Task: estimate the LAK on r2SCAN geometries result for an O atom (bonded to 1 In and 3 Zn; 3.49 Å from the defect) at an O vacancy (charge +2; the missing O was bonded to 4 Zn; nearest metals Zn at 2.1 Å, Zn at 2.6 Å, Zn at 2.8 Å, Zn at 2.9 Å and Ga at 3.5 Å) in amorphous oxide with a metal composition of In:Ga:Zn = 1:3:6 (remark: such values missed their lab check; a learned potential made the glass).
Answer: ¹⁷O quadrupole coupling constant (C_Q) -1.81 MHz

Task: estimate the LAK on r2SCAN geometries result for an O atom (bonded to 4 In; 2.62 Å from the defect) at an O vacancy (charge +2; the missing O was bonded to 4 In; nearest metals In at 2.5 Å, In at 2.5 Å, In at 2.5 Å, In at 2.7 Å and In at 3.5 Å) in amorphous form of In<sub>2</sub>O<sub>3</sub> (remark: such values missed their lab check; a learned potential made the glass; the sign means little, as η is near 1).
Answer: ¹⁷O quadrupole coupling constant (C_Q) -1.49 MHz

Task: estimate the LAK on r2SCAN geometries result for an O atom (bonded to 3 In; 3.37 Å from the defect) at an O vacancy (charge 0; the missing O was bonded to 2 In and 2 Zn; nearest metals In at 1.6 Å, Zn at 1.9 Å, In at 2.2 Å, Zn at 2.7 Å and In at 3.8 Å) in amorphous indium-zinc oxide (5:1 In:Zn) (remark: such values missed their lab check; a learned potential made the glass; it may ionize in a larger cell).
Answer: ¹⁷O quadrupole coupling constant (C_Q) 4.90 MHz

Task: estimate the HSE06 on r2SCAN geometries result for an O atom (bonded to 3 Ga; 2.64 Å from the defect) (the lower in coupling of 2 such) at an O vacancy with one H 4.0 Å away (charge +1; as H on metal; the missing O was bonded to 3 Ga; the metals nearest to the vacant site are Ga at 1.7 Å, Ga at 2.1 Å, Ga at 2.4 Å, Ga at 3.0 Å and Ga at 3.4 Å) in amorphous Ga-Zn oxide (Ga:Zn = 5:1) (remark: such values missed their lab check; a learned potential made the glass; includes a lasting rearrangement of the glass).
Answer: ¹⁷O quadrupole coupling constant (C_Q) 4.98 MHz

Q: What does HSE06 on r2SCAN geometries give for an O atom (bonded to 2 In and 1 Ga; to 3 In and 1 Ga without the defect; 2.90 Å from the defect) at an O vacancy holding one H (charge +1; as H on metal; the missing O was bonded to 3 In; nearest metals In at 2.1 Å, In at 2.2 Å, In at 2.2 Å, In at 3.0 Å and In at 3.5 Å) in amorphous oxide with a metal composition of In:Ga:Zn = 4:1:1 (remark: such values missed their lab check; a learned potential made the glass; the sign means little, as η is near 1)?
A: The ¹⁷O quadrupole coupling constant (C_Q) is 3.47 MHz.

Q: What does DFT (r2SCAN) give for an O atom (neighbours Zn at 1.96 Å (which has 4 O), In at 2.18 Å (5 O), In at 2.19 Å (6 O), In at 2.20 Å (5 O); 2.42 Å from the defect) at an O vacancy (charge +2; the missing O was bonded to 2 In and 2 Zn; nearest metals Zn at 2.1 Å, In at 2.4 Å, Zn at 2.5 Å, In at 2.7 Å and In at 3.2 Å) in amorphous In-Zn oxide (In:Zn = 2:1) (remark: such values missed their lab check; a learned potential made the glass)?
A: The ¹⁷O quadrupole coupling constant (C_Q) is 1.97 MHz and the quadrupolar asymmetry parameter η<sub>Q</sub> is 0.82.

Task: estimate the HSE06 on r2SCAN geometries result for an O atom (bonded to 4 In at 2.07 to 2.32 Å) in amorphous indium-gallium oxide (3:1 In:Ga) (quenched, defect-free, sample ID 6) (remark: such values missed their lab check; a learned potential made the glass; the sign means little, as η is near 1).
Answer: ¹⁷O quadrupole coupling constant (C_Q) 1.95 MHz

Q: What does DFT (r2SCAN) give for an O atom (bonded to 2 In, 1 Ga and 1 Zn at 1.96 to 2.33 Å) in amorphous oxide with a metal composition of In:Ga:Zn = 2:3:1 (quenched, defect-free, sample ID 6) (remark: such values missed their lab check; a learned potential made the glass)?
A: The ¹⁷O quadrupole coupling constant (C_Q) is -2.09 MHz and the quadrupolar asymmetry parameter η<sub>Q</sub> is 0.60.

Task: estimate the DFT (r2SCAN) result for an O atom (bonded to 2 In and 1 Ga; 3.93 Å from the defect) at interstitial H (charge +1; as a hydroxyl; nearest metals In at 2.5 Å, In at 2.5 Å, In at 2.8 Å, In at 3.0 Å and In at 3.1 Å) in amorphous indium-gallium oxide (2:1 In:Ga) (remark: such values missed their lab check; a learned potential made the glass).
Answer: ¹⁷O quadrupole coupling constant (C_Q) 5.66 MHz and quadrupolar asymmetry parameter η<sub>Q</sub> 0.28

Q: What does HSE06 on r2SCAN geometries give for an O atom (bonded to 2 In and 2 Zn; 3.45 Å from the defect) at an O vacancy with one H 2.0 Å away (charge -1; as H on metal; the missing O was bonded to 1 In, 1 Ga and 1 Zn; the metals nearest to the vacant site are Zn at 1.6 Å, Ga at 1.7 Å, In at 2.3 Å, Zn at 3.4 Å and In at 3.4 Å) in amorphous oxide with a metal composition of In:Ga:Zn = 5:1:6 (remark: such values missed their lab check; a learned potential made the glass; it may ionize in a larger cell; metals trap two of the electrons, and in HSE06 such forms are almost never as stable as charge +1)?
A: The ¹⁷O quadrupole coupling constant (C_Q) is 2.56 MHz.

Task: estimate the LAK on r2SCAN geometries result for an O atom (bonded to 3 Ga; 3.25 Å from the defect) at an O vacancy holding one H (charge -1; as H on metal; the missing O was bonded to 3 Ga; nearest metals Ga at 1.4 Å, Ga at 1.9 Å, Ga at 2.0 Å, Ga at 3.2 Å and Ga at 3.5 Å) in amorphous In-Ga oxide (In:Ga = 1:5) (remark: such values missed their lab check; a learned potential made the glass; metals trap two of the electrons, and in HSE06 such forms are almost never as stable as charge +1; the sign means little, as η is near 1).
Answer: ¹⁷O quadrupole coupling constant (C_Q) -2.35 MHz

Task: estimate the DFT (r2SCAN) result for an O atom (bonded to 3 Ga; 3.18 Å from the defect) at interstitial H (charge -1; as a hydroxyl; nearest metals Ga at 2.5 Å, Ga at 2.6 Å, In at 2.8 Å, Ga at 2.8 Å and Ga at 3.6 Å) in amorphous oxide with a metal composition of In:Ga:Zn = 1:4:1 (remark: such values missed their lab check; a learned potential made the glass; metals trap two of the electrons, and in HSE06 such forms are almost never as stable as charge +1).
Answer: ¹⁷O quadrupole coupling constant (C_Q) 4.71 MHz and quadrupolar asymmetry parameter η<sub>Q</sub> 0.76

Task: estimate the HSE06 on r2SCAN geometries result for an O atom (bonded to 2 In and 2 Zn; 2.98 Å from the defect) at an O vacancy holding one H (charge -1; as H on metal; the missing O was bonded to 3 In and 1 Zn; nearest metals In at 2.0 Å, In at 2.0 Å, Zn at 2.3 Å, In at 2.5 Å and In at 3.7 Å) in amorphous In-Ga-Zn oxide (In:Ga:Zn = 5:1:3) (remark: such values missed their lab check; a learned potential made the glass; it may ionize in a larger cell; metals trap two of the electrons, and in HSE06 such forms are almost never as stable as charge +1).
Answer: ¹⁷O quadrupole coupling constant (C_Q) 2.15 MHz

Q: What does HSE06 on r2SCAN geometries give for an O atom (bonded to 3 Ga; 2.67 Å from the defect) at interstitial H (charge -1; as H on metal; nearest metals Zn at 1.6 Å, Ga at 1.9 Å, Ga at 2.9 Å, Ga at 2.9 Å and Ga at 3.0 Å) in amorphous gallium-zinc oxide (2:1 Ga:Zn) (remark: such values missed their lab check; a learned potential made the glass; usually not the lowest form at this charge)?
A: The ¹⁷O quadrupole coupling constant (C_Q) is 5.51 MHz.

Task: estimate the DFT (r2SCAN) result for an O atom (bonded to 4 In; 2.82 Å from the defect) at an O vacancy holding one H (charge -1; as H on metal; the missing O was bonded to 4 In; nearest metals In at 1.7 Å, In at 1.9 Å, In at 2.6 Å, In at 2.6 Å and In at 4.0 Å) in amorphous oxide with a metal composition of In:Ga:Zn = 10:1:1 (remark: such values missed their lab check; a learned potential made the glass; it may ionize in a larger cell; metals trap two of the electrons, and in HSE06 such forms are almost never as stable as charge +1).
Answer: ¹⁷O quadrupole coupling constant (C_Q) 2.76 MHz and quadrupolar asymmetry parameter η<sub>Q</sub> 0.58

Q: What does HSE06 on r2SCAN geometries give for an O atom (bonded to 3 In and 1 Zn; 3.37 Å from the defect) at an O vacancy (charge 0; the missing O was bonded to 1 In and 2 Zn; nearest metals Zn at 1.7 Å, Zn at 1.8 Å, In at 1.8 Å, In at 3.2 Å and Ga at 3.5 Å) in amorphous oxide with a metal composition of In:Ga:Zn = 3:1:2 (remark: such values missed their lab check; a learned potential made the glass)?
A: The ¹⁷O quadrupole coupling constant (C_Q) is 2.09 MHz.

Task: estimate the HSE06 on r2SCAN geometries result for an O atom (bonded to 3 Ga at 1.79 to 1.98 Å) in amorphous form of Ga<sub>2</sub>O<sub>3</sub> (quenched, defect-free, sample ID 6) (remark: such values missed their lab check; a learned potential made the glass).
Answer: ¹⁷O quadrupole coupling constant (C_Q) 5.28 MHz

Q: What does HSE06 on r2SCAN geometries give for an O atom (bonded to 2 Ga and 1 Zn; 3.01 Å from the defect) at an O vacancy (charge +2; the missing O was bonded to 2 Ga and 1 Zn; nearest metals Ga at 1.9 Å, Zn at 2.6 Å, Ga at 2.6 Å, Ga at 3.3 Å and Zn at 3.4 Å) in amorphous oxide with a metal composition of In:Ga:Zn = 1:3:2 (remark: such values missed their lab check; a learned potential made the glass)?
A: The ¹⁷O quadrupole coupling constant (C_Q) is 4.09 MHz.

Task: estimate the HSE06 on r2SCAN geometries result for an O atom (bonded to 3 Ga; 2.45 Å from the defect) at an O vacancy (charge +2; the missing O was bonded to 1 In and 3 Ga; nearest metals In at 2.0 Å, Ga at 2.3 Å, Ga at 2.3 Å, Ga at 2.6 Å and Ga at 3.4 Å) in amorphous In-Ga-Zn oxide (In:Ga:Zn = 1:2:1) (remark: such values missed their lab check; a learned potential made the glass; includes a lasting rearrangement of the glass).
Answer: ¹⁷O quadrupole coupling constant (C_Q) 5.85 MHz

Task: estimate the DFT (r2SCAN) result for an O atom (bonded to 1 Ga and 3 Zn; 2.82 Å from the defect) (the lower in coupling of 2 such) at an O vacancy (charge 0; the missing O was bonded to 4 Zn; nearest metals Zn at 1.5 Å, Zn at 1.6 Å, Zn at 1.9 Å, Zn at 2.2 Å and Zn at 3.1 Å) in amorphous gallium-zinc oxide (1:2 Ga:Zn) (remark: such values missed their lab check; a learned potential made the glass).
Answer: ¹⁷O quadrupole coupling constant (C_Q) -3.29 MHz and quadrupolar asymmetry parameter η<sub>Q</sub> 0.84

Q: What does LAK on r2SCAN geometries give for an O atom (bonded to 4 Zn; 3.61 Å from the defect) at an O vacancy (charge +2; the missing O was bonded to 2 Ga and 1 Zn; nearest metals Ga at 1.4 Å, Zn at 2.2 Å, Ga at 2.5 Å, Zn at 2.7 Å and Zn at 2.8 Å) in amorphous oxide with a metal composition of In:Ga:Zn = 2:1:3 (remark: such values missed their lab check; a learned potential made the glass; includes a lasting rearrangement of the glass)?
A: The ¹⁷O quadrupole coupling constant (C_Q) is -2.67 MHz.

Q: What does DFT (r2SCAN) give for an O atom (bonded to 2 Ga and 2 Zn; 3.84 Å from the defect) at an O vacancy with one H 2.6 Å away (charge -1; as H on metal; the missing O was bonded to 2 In and 2 Zn; the metals nearest to the vacant site are In at 1.6 Å, In at 2.0 Å, Zn at 2.2 Å, Zn at 2.3 Å and Ga at 3.4 Å) in low-density a-InGaZnO<sub>4</sub> model with ρ = 5.24 g·cm⁻³ (remark: such values missed their lab check; a learned potential made the glass; metals trap two of the electrons, and in HSE06 such forms are almost never as stable as charge +1)?
A: The ¹⁷O quadrupole coupling constant (C_Q) is 3.74 MHz and the quadrupolar asymmetry parameter η<sub>Q</sub> is 0.72.

Task: estimate the LAK on r2SCAN geometries result for an O atom (bonded to 3 In; 2.57 Å from the defect) at interstitial H (charge -1; as a hydroxyl; nearest metals In at 2.6 Å, In at 2.7 Å, In at 3.2 Å, In at 3.2 Å and In at 3.4 Å) in amorphous indium-zinc oxide (1:1 In:Zn) (remark: such values missed their lab check; a learned potential made the glass; it may ionize in a larger cell; metals trap two of the electrons, and in HSE06 such forms are almost never as stable as charge +1).
Answer: ¹⁷O quadrupole coupling constant (C_Q) 4.48 MHz

Q: What does HSE06 on r2SCAN geometries give for an O atom (bonded to 4 Zn at 1.94 to 1.97 Å) in amorphous gallium-zinc oxide (1:5 Ga:Zn) (quenched, defect-free, sample ID 7) (remark: such values missed their lab check; a learned potential made the glass)?
A: The ¹⁷O quadrupole coupling constant (C_Q) is 1.66 MHz.

Task: estimate the DFT (r2SCAN) result for an O atom (bonded to 2 Ga and 1 Zn; 2.86 Å from the defect) at an O vacancy (charge 0; the missing O was bonded to 2 Ga and 1 Zn; nearest metals Ga at 1.4 Å, Zn at 1.8 Å, Ga at 2.0 Å, Zn at 3.1 Å and Zn at 3.2 Å) in amorphous gallium-zinc oxide (1:1 Ga:Zn) (remark: such values missed their lab check; a learned potential made the glass).
Answer: ¹⁷O quadrupole coupling constant (C_Q) 4.03 MHz and quadrupolar asymmetry parameter η<sub>Q</sub> 0.58

Q: What does LAK on r2SCAN geometries give for an O atom (bonded to 1 In and 3 Zn; 2.59 Å from the defect) at an O vacancy with one H 3.4 Å away (charge -1; as H on metal; the missing O was bonded to 3 In and 1 Zn; the metals nearest to the vacant site are In at 1.7 Å, Zn at 2.0 Å, Zn at 2.2 Å, Zn at 2.7 Å and Zn at 3.0 Å) in amorphous indium-zinc oxide (1:3 In:Zn) (remark: such values missed their lab check; a learned potential made the glass; it may ionize in a larger cell; metals trap two of the electrons, and in HSE06 such forms are almost never as stable as charge +1)?
A: The ¹⁷O quadrupole coupling constant (C_Q) is 3.33 MHz.

Task: estimate the HSE06 on r2SCAN geometries result for an O atom (bonded to 3 Ga at 1.87 to 2.05 Å) in amorphous indium-gallium oxide (1:2 In:Ga) (quenched, defect-free, sample ID 5) (remark: such values missed their lab check; a learned potential made the glass).
Answer: ¹⁷O quadrupole coupling constant (C_Q) 4.88 MHz

Task: estimate the DFT (r2SCAN) result for an O atom (bonded to 4 In; 3.30 Å from the defect) at an O vacancy (charge +2; the missing O was bonded to 2 In and 1 Ga; nearest metals In at 2.0 Å, In at 2.3 Å, Ga at 2.5 Å, In at 3.1 Å and In at 3.4 Å) in amorphous In-Ga-Zn oxide (In:Ga:Zn = 2:1:1) (remark: such values missed their lab check; a learned potential made the glass; includes a lasting rearrangement of the glass).
Answer: ¹⁷O quadrupole coupling constant (C_Q) 1.89 MHz and quadrupolar asymmetry parameter η<sub>Q</sub> 0.82

Task: estimate the DFT (r2SCAN) result for an O atom (bonded to 2 In and 2 Zn at 1.94 to 2.29 Å) in amorphous In-Ga-Zn oxide (In:Ga:Zn = 3:1:1) (defect-free, quenched sample 6) (remark: such values missed their lab check; a learned potential made the glass).
Answer: ¹⁷O quadrupole coupling constant (C_Q) -1.72 MHz and quadrupolar asymmetry parameter η<sub>Q</sub> 0.84

Task: estimate the DFT (r2SCAN) result for an O atom (bonded to 4 In; 3.61 Å from the defect) at interstitial H (charge -1; as a hydroxyl; nearest metals Ga at 2.4 Å, Ga at 2.5 Å, Zn at 2.5 Å, In at 2.7 Å and In at 2.7 Å) in amorphous oxide with a metal composition of In:Ga:Zn = 3:2:1 (remark: such values missed their lab check; a learned potential made the glass; it may ionize in a larger cell; metals trap two of the electrons, and in HSE06 such forms are almost never as stable as charge +1).
Answer: ¹⁷O quadrupole coupling constant (C_Q) 3.51 MHz and quadrupolar asymmetry parameter η<sub>Q</sub> 0.49

Task: estimate the LAK on r2SCAN geometries result for an O atom (bonded to 3 Ga; 2.00 Å from the defect) at an O vacancy (charge +2; the missing O was bonded to 3 Ga; nearest metals Ga at 2.0 Å, Ga at 2.2 Å, Ga at 2.3 Å, Ga at 3.2 Å and In at 3.5 Å) in amorphous indium-gallium oxide (1:1 In:Ga) (remark: such values missed their lab check; a learned potential made the glass).
Answer: ¹⁷O quadrupole coupling constant (C_Q) 4.68 MHz